Calculated properties

bilayer Ni(OH)2
functional: r²SCAN+rVV10
remark: this method failed a lab check: normal stiffness
normal stiffness: 177 GPa/nm

yttrium nitride (100) on a zinc selenide (100) substrate
functional: r²SCAN+rVV10 with HSE06 band edges
valence band step from the substrate to the film: -0.138 eV
conduction band step from the substrate to the film: -1.41 eV

ruthenium/zinc telluride (110) interface
functional: DFT-r2SCAN
specific interface energy γ_i: 1.62 J m⁻²

Fm-3m ScS(100) on R-3m Sb2Te3(0001)
functional: r²SCAN+rVV10
shortest interatomic distance across the interface: 3.04 Å
interface dipole barrier: -1.32 eV